HfZrO4 in Pc, Ga on Hf's site next to Ti on Hf's site, polar orthorhombic phase, Hf and Zr in alternate (001) planes, charge 0, spin 1/2, about C1 symmetry, nucleus: Ti with 7 O at 1.85 to 2.38 Å, part of the defect, 1.85 Å from the atom with the most spin
functional: HSE06 hybrid DFT
remark: transition-metal guests' couplings missed their lab check; a lower, rearranged state exists; much of the isotropic part may be the PAW potential's error; the orbital term is left out, and may be large
isotropic ⁴⁷Ti hyperfine coupling a: 3.94 MHz

tetragonal STO, palladium replacing titanium (PdTi), charge -1, spin 1/2, about C1 symmetry, nucleus: Ti with 6 O at 1.80 to 2.06 Å, 3.91 Å from the atom with the most spin
functional: PBEsol on HSE06 geometries
remark: hardly checked against measurements for such a metal; some of the distortion may be the host's own
isotropic ⁴⁷Ti hyperfine coupling a: -10.2 MHz
axial ⁴⁷Ti hyperfine coupling b (A∥ = a + 2b): -1.94 MHz